Simulation summary

α-cristobalite SiO2(101) slab bearing 4.9 single silanols (≡Si-OH) per square nanometer of surface, band of the O-H stretch of weakly hydrogen-bonded OH bonded to Si (the lower in wavenumber of 2 such; one mode per cell) at the reacting site after the step O-MoOCl3* + H → O-MoOCl2* + HCl (earlier: MoOCl4 binds at O-H and loses Cl as HCl), slab model with a cell area of 1.6 nm² by rev-vdW-DF2 (remark: not checked against measurements; the product may have lower forms) → out-of-plane IR intensity per cell 120 km/mol
Si(110) with a full monolayer of H in on-top sites, band of the Si-H stretch of SiH bonded to three Si (the higher in wavenumber of 2 such; one mode per cell) at the reacting site after the step Si-H* + SiMe3(NMe2) → Si-SiMe3* + HNMe2, slab model with a cell area of 1.3 nm² by r2SCAN+rVV10 (remark: not checked against measurements; the product may have lower forms) → out-of-plane IR intensity per cell 2.4 km/mol
amorphous InGaZnO4 with 6.9 OH per nm², band of the symmetric Mo-O stretch of O bonded to Mo (one mode per cell) at the reacting site before the step O-MoO2Cl* + H2O → O-MoO2(OH)* + HCl (earlier: MoO2Cl2 binds at O-H and loses Cl as HCl), 1.2 nm² cell by r2SCAN+rVV10 (remark: not checked against measurements; one small patch, and a learned potential made the glass) → out-of-plane IR intensity per cell 38 km/mol
β-Si3N4(10-10) with 4.5 NH2/nm² and 4.5 NH/nm², band of the Si-N stretch of NH2 bonded to Si (mixed with the motion of the slab's own bonds; one mode per cell) at the reacting site after the step N-H* + SiMe3(NMe2) → N-SiMe3* + HNMe2, slab model with a cell area of 1.3 nm² by rev-vdW-DF2 (remark: not checked against measurements; the product may have lower forms) → out-of-plane IR intensity per cell 9.4 km/mol